With r²SCAN, we obtain for NaNbO2 (P63/mmc) a B_0 of 163 GPa.
Calculations on Sc₂NiGaGe₅ (Amm2) with r²SCAN yield a B_0 of 94 GPa.